crystal, space group, system, theory, result, measured
fluorite-type MgF2, -, -, PBE, density 3.313 g/cm³; average nearest-neighbor distance ⟨d_NN⟩ 2.165 angstrom; unit cell dimension a 4.999 angstrom; average nearest-neighbor distance at the 8-coordinate Mg site 2.165 angstrom, MgF2 (P42/mnm): density = 3.18 g/cm³ (Irtran-1)
Pd, -, -, PBEsol, density of states within about 0.2 eV of the Fermi energy 2.136 states/eV per atom; Fermi velocity averaged over the Fermi surface 2.930 10⁵ m/s; G_H 52.75 GPa; isotropic Young's modulus in the Voigt–Reuss–Hill (VRH) scheme 145.9 GPa; elastic stiffness constant C11 246.6 GPa; elastic stiffness constant C12 187.1 GPa, "shear modulus = 43 GPa (polycrystal, coarse-grained, fully dense), Young's modulus = 117 GPa (99.5% purity), C11 = 222.13 GPa (single crystal, 293 K, ultrasonic), C12 = 176.04 GPa (fcc, single crystal, 300 K, adiabatic)"
BP, "P6_3/mmc, #194", under 3 GPa pressure, rSCAN, calculated E_g 0.0 eV, "BP (phase not stated) at ambient pressure: band gap = 2.1 eV (indirect, approximate)"
CdZn2S3, "P3m1, #156", -, PET-OMAD-S (machine-learned potential), G_H 26.62 GPa; isotropic Young's modulus in the Voigt–Reuss–Hill (VRH) scheme 70.75 GPa; elastic stiffness constant C11 108.0 GPa; elastic stiffness constant C12 48.17 GPa; elastic stiffness constant C13 44.71 GPa; elastic stiffness constant C33 129.7 GPa, -